Simulation summary

At the LAK on r2SCAN geometries level, an O atom (bonded to 2 Ga and 2 Zn; 3.75 Å from the defect) at an O vacancy (charge +2; the missing O was bonded to 2 In, 1 Ga and 1 Zn; nearest metals Ga at 2.0 Å, In at 2.1 Å, In at 2.5 Å, Zn at 2.6 Å and Zn at 3.2 Å) in amorphous In-Ga-Zn oxide (In:Ga:Zn = 4:2:3) (remark: such values missed their lab check; a learned potential made the glass) shows a ¹⁷O quadrupolar coupling constant C_Q of -2.42 MHz. At the r²SCAN level, an O atom (bonded to 2 In and 1 Ga; 2.71 Å from the defect) at an O vacancy holding one H (charge +1; as H on metal; the missing O was bonded to 2 In, 1 Ga and 1 Zn; nearest metals Ga at 2.0 Å, Zn at 2.2 Å, In at 2.4 Å, In at 2.6 Å and In at 2.8 Å) in amorphous mixed oxide of indium, gallium and zinc in the atomic proportions 4:1:1 (remark: such values missed their lab check; a learned potential made the glass) shows a ¹⁷O quadrupolar coupling constant C_Q of 5.07 MHz and an electric-field-gradient (EFG) asymmetry η of 0.28. According to HSE06 on r2SCAN geometries, an O atom (bonded to 1 In, 1 Ga and 1 Zn; 3.09 Å from the defect) at an O vacancy (charge 0; the missing O was bonded to 2 In and 2 Ga; nearest metals In at 1.6 Å, Ga at 2.0 Å, Ga at 2.4 Å, In at 2.6 Å and Zn at 2.9 Å) in non-crystalline InGaZnO4 (remark: such values missed their lab check; a learned potential made the glass) has a ¹⁷O quadrupolar coupling constant C_Q of 4.31 MHz. At the HSE06 on r2SCAN geometries level, an O atom (bonded to 2 In and 1 Zn; to 2 In and 2 Zn without the defect; 1.67 Å from the defect) at interstitial H (charge +1; as a hydroxyl; nearest metals Zn at 2.4 Å, Zn at 2.5 Å, Zn at 2.6 Å, In at 2.7 Å and Zn at 2.8 Å) in amorphous InZnO_x (In/Zn = 1/3) (remark: such values missed their lab check; a learned potential made the glass; includes a lasting rearrangement of the glass) shows a ¹⁷O quadrupolar coupling constant C_Q of -3.45 MHz. At the r²SCAN level, an O atom (bonded to 3 In and 1 Zn; 2.59 Å from the defect) at an O vacancy holding two H (charge 0; as two H on metals; the missing O was bonded to 4 In; nearest metals In at 2.1 Å, In at 2.2 Å, In at 2.2 Å, In at 2.3 Å and Zn at 3.5 Å) in amorphous In-Zn oxide (In:Zn = 1:1) (remark: such values missed their lab check; a learned potential made the glass; the sign means little, as η is near 1) shows a ¹⁷O quadrupolar coupling constant C_Q of -2.99 MHz and an electric-field-gradient (EFG) asymmetry η of 0.92. At the HSE06 on r2SCAN geometries level, an O atom (bonded to 3 Ga; 1.59 Å from the defect) at an O vacancy (charge +2; the missing O was bonded to 3 Ga; nearest metals Ga at 2.0 Å, Ga at 2.1 Å, Ga at 2.5 Å, In at 3.0 Å and Ga at 3.3 Å) in amorphous InGaO_x (In/Ga = 1/5) (remark: such values missed their lab check; a learned potential made the glass) shows a ¹⁷O quadrupolar coupling constant C_Q of 6.51 MHz. According to r²SCAN, an O atom (bonded to 3 Ga; to 4 Ga without the defect; 2.45 Å from the defect) at an O vacancy holding one H (charge -1; as H on metal; the missing O was bonded to 4 Ga; nearest metals Ga at 1.2 Å, Ga at 1.5 Å, Ga at 3.2 Å, Ga at 3.4 Å and Ga at 3.4 Å) in non-crystalline Ga2O3 (remark: such values missed their lab check; a learned potential made the glass; metals trap two of the electrons, and in HSE06 such forms are almost never as stable as charge +1) has a ¹⁷O quadrupolar coupling constant C_Q of 5.33 MHz and an electric-field-gradient (EFG) asymmetry η of 0.38. At the HSE06 on r2SCAN geometries level, an O atom (bonded to 2 In, 1 Ga and 1 Zn; 2.88 Å from the defect) at interstitial H (charge -1; as H on metal; nearest metals Zn at 1.7 Å, In at 1.9 Å, Zn at 2.5 Å, In at 2.9 Å and Zn at 3.2 Å) in amorphous mixed oxide of indium, gallium and zinc in the atomic proportions 1:1:4 (remark: such values missed their lab check; a learned potential made the glass; usually not the lowest form at this charge) shows a ¹⁷O quadrupolar coupling constant C_Q of -2.71 MHz. At the r2SCAN with semicore states level, an O atom (bonded to 2 Ga and 1 Zn at 1.82 to 2.11 Å) in amorphous mixed oxide of indium, gallium and zinc in the atomic proportions 1:3:2 (defect-free, quenched sample 2) (remark: such values missed their lab check; a learned potential made the glass) shows a ¹⁷O quadrupolar coupling constant C_Q of 5.94 MHz. At the r2SCAN with semicore states level, an O atom (bonded to 3 In and 1 Zn at 1.99 to 2.27 Å) in amorphous In-Zn oxide (In:Zn = 5:1) (defect-free, quenched sample 2) (remark: such values missed their lab check; a learned potential made the glass) shows a ¹⁷O quadrupolar coupling constant C_Q of 2.19 MHz. According to HSE06 on r2SCAN geometries, an O atom (bonded to 1 In and 3 Zn; 3.14 Å from the defect) at interstitial H (charge -1; as H on metal; nearest metals Zn at 1.7 Å, In at 1.8 Å, In at 2.4 Å, In at 3.1 Å and Zn at 3.6 Å) in amorphous In-Ga-Zn oxide (In:Ga:Zn = 2:1:2) (remark: such values missed their lab check; a learned potential made the glass; usually not the lowest form at this charge; the sign means little, as η is near 1) has a ¹⁷O quadrupolar coupling constant C_Q of -2.78 MHz. At the HSE06 on r2SCAN geometries level, an O atom (bonded to 2 In and 2 Zn; 3.90 Å from the defect) at an O vacancy (charge +2; the missing O was bonded to 1 In and 3 Zn; nearest metals Zn at 2.2 Å, In at 2.3 Å, Zn at 2.5 Å, Zn at 2.5 Å and Zn at 3.4 Å) in amorphous mixed oxide of indium, gallium and zinc in the atomic proportions 3:1:2 (remark: such values missed their lab check; a learned potential made the glass) shows a ¹⁷O quadrupolar coupling constant C_Q of 3.10 MHz.